RuPd2Ni3GeSi2 (Amm2); PET-OMat-S (machine-learned potential); bulk modulus 191 GPa
orthorhombic Ni3Al2 (Fdd2, no. 43); PBEsol; bulk modulus 179 GPa
monoclinic ZrMoO5 (C2/c, no. 15); CHGNet 0.3.0+D3(BJ) (machine-learned potential); bulk modulus 43 GPa
monoclinic Zr8Ir3Rh3Co2 (Cm, no. 8); SevenNet-l3i5 (machine-learned potential); bulk modulus 149 GPa
Sc5Se4S (I4/m); PBEsol; bulk modulus 91 GPa
SrRuP2O8 (C2/m); MACE-MPA-0 (machine-learned potential); bulk modulus 66 GPa
Nb2AsP (Imm2); PET-OMat-S (machine-learned potential); bulk modulus 172 GPa
monoclinic Sr2MgCd3Sb2Bi2 (Cm, no. 8); PET-OMat-S (machine-learned potential); bulk modulus 33 GPa
tetragonal Fe2CoPt3 (P4/mmm, no. 123); MACE-MPA-0 (machine-learned potential); bulk modulus 218 GPa
monoclinic Ag2Al2STe3 (C2, no. 5); PET-OMAD-S (machine-learned potential); bulk modulus 49 GPa
monoclinic Co2NiPd5 (P2/m, no. 10); MACE-MPA-0 (machine-learned potential); bulk modulus 167 GPa
Y3Al3In2N8 (P2/m); PBEsol; bulk modulus 169 GPa
monoclinic InGa4NAs4 (Cm, no. 8); PBEsol; bulk modulus 74 GPa
tetragonal V8Mo (I4/mmm, no. 139); PET-MAD-S 1.6 (machine-learned potential); bulk modulus 140 GPa
tetragonal Mg5Pt3 (I4/mcm, no. 140); PET-OMat-S (machine-learned potential); bulk modulus 85 GPa
tetragonal Cs2LiAgBr3Cl (P4mm, no. 99); PBEsol; bulk modulus 18 GPa
PdCoIn4 (P4/mmm); PBEsol; bulk modulus 96 GPa
cubic Hf3TiN (Pm-3m, no. 221); PBEsol; bulk modulus 161 GPa
ZrCoGe (P4/nmm); PBEsol; bulk modulus 166 GPa
BaAgI3 (C2/m); MACE-MPA-0 (machine-learned potential); bulk modulus 16 GPa
orthorhombic Ir3PtB8 (Fmm2, no. 42); PET-OMAD-S (machine-learned potential); bulk modulus 276 GPa
tetragonal RhGa4Al (I4/mcm, no. 140); r2SCAN; bulk modulus 103 GPa
Sc2Pt2Ga3Al (Cm); SevenNet-0 (machine-learned potential); bulk modulus 109 GPa
Hf5Ti3C2N4 (P1); PET-OMAD-S (machine-learned potential); bulk modulus 200 GPa